DFT results

Compound, Symmetry, System, Functional, Remark, Substitution energy E_sub [eV]
Li2Ag2TiS4, I-42m, "Zr substituting for Ti, 1 in 4", vdW-DF-C09, doubtful: it includes the strain energy of another functional's geometry, -0.2